orthorhombic RbPtIn$_{3}$Pb (space group No. 25) | HSE06 | theoretical band gap E$_{g}$: 0.00 eV
monoclinic VP$_{2}$O$_{7}$ (space group No. 4) | r2SCAN+rVV10 | transport spin polarization for the optimal current direction: 0.0 % | largest altermagnetic splitting between spin-up and spin-down bands: 0.00 eV | avg. altermagnetic splitting ΔE$_{avg}$: 0.000 eV | altermagnetic (AM) stabilisation energy ΔE = min(E$_{non}$-AM) − min(E$_{AM}$): -1.6 meV per magnetic atom
orthorhombic CsU$_{2}$O$_{6}$ (space group No. 74) | r2SCAN+U | maximum local magnetic moment: 0.90 Bohr magnetons | saturation magnetisation μ_0M_s: 0.00 T | energy advantage of parallel spin alignment over the best alternative arrangement: -4 meV per magnetic atom
orthorhombic TlCuZrTe$_{3}$ (space group No. 63) | r2SCAN+rVV10 | density ρ: 7.36 g cm⁻³ | ΔE vs. competing phases: -12 meV/atom | E$_{coh}$: 4.01 eV/atom
tetragonal AgZn$_{2}$AlTe$_{4}$ (space group No. 121) | r²SCAN | ΔE$_{f}$: -0.50 eV/atom
rhombohedral Cu$_{2}$ZrCl$_{6}$ (space group No. 148) | HSE06+D3 | net magnetization: 0.00 μB per atom
cubic double perovskite Sr$_{2}$AlSbO$_{6}$ | r²SCAN | ΔE$_{f}$: -2.79 eV/atom
triclinic Pb$_{2}$VO$_{2}$F$_{5}$ (space group No. 2) | r²SCAN | net magnetization: 0.00 μB per atom
cubic Rb$_{2}$LiYF$_{6}$ (space group No. 225) | PBE | theoretical smallest direct band-gap energy E$_{g}$,dir: 6.95 eV
orthorhombic AgC$_{4}$N$_{3}$ (space group No. 46) | r²SCAN | ΔE$_{f}$: 0.50 eV/atom
monoclinic AgAl$_{3}$Te$_{5}$ (space group No. 9) | r²SCAN | ΔE$_{f}$: -0.50 eV/atom
hexagonal Ce(CO$_{3}$)F (space group No. 189) | r²SCAN | maximum local magnetic moment: 0.95 Bohr magnetons
Bi2Th3O8I2 (space group I4mm) | r2SCAN+rVV10 | density ρ: 8.81 g cm⁻³ | ΔE vs. competing phases: 114 meV/atom | E$_{coh}$: 6.20 eV/atom
orthorhombic CuV$_{2}$O$_{6}$ (space group No. 65) | r²SCAN | density ρ: 2.13 g cm⁻³ | ΔE vs. competing phases: 52 meV/atom | E$_{coh}$: 5.44 eV/atom
tetragonal SrVHO$_{2}$ (space group No. 123) | r²SCAN | theoretical smallest direct band-gap energy E$_{g}$,dir: 0.53 eV
tetragonal CsRbAt$_{2}$ (space group No. 123) | HSE06 | theoretical band gap E$_{g}$: 3.52 eV
monoclinic Rb$_{2}$WNF$_{5}$ (space group No. 8) | r²SCAN | net magnetization: 0.00 μB per atom
triclinic SnP$_{2}$Se$_{2}$S$_{4}$ (space group No. 1) | a fit to the RPA's screening (on r2SCAN's bands) | inverse screening radius: 1.23 Å⁻¹
orthorhombic Ca$_{5}$Mn$_{2}$O$_{7}$ (space group No. 71) | r2SCAN+U | ΔE$_{f}$: -2.90 eV/atom
rhombohedral Y$_{2}$Rh$_{3}$Ir$_{3}$B (space group No. 160) | r²SCAN | net magnetization: 0.00 μB per atom
rhodochrosite (MnCO3) (space group R-3c) | r2SCAN+U | density ρ: 3.69 g cm⁻³ | ΔE vs. competing phases: -165 meV/atom; vs lab value: density 3.7 g/cm³ (rhodochrosite, at STP)
LiBa2IO6 (space group Fm-3m) | r²SCAN | net magnetization: 0.00 μB per atom
monoclinic Sr$_{2}$Sb$_{2}$O$_{2}$Se$_{3}$ (space group No. 12) | r²SCAN | net magnetization: 0.00 μB per atom
trigonal Sr$_{3}$NiNb$_{2}$O$_{9}$ (space group No. 164) | r2SCAN+U | maximum local magnetic moment: 1.71 Bohr magnetons | saturation magnetisation μ_0M_s: 0.00 T | energy advantage of parallel spin alignment over the best alternative arrangement: -2 meV per magnetic atom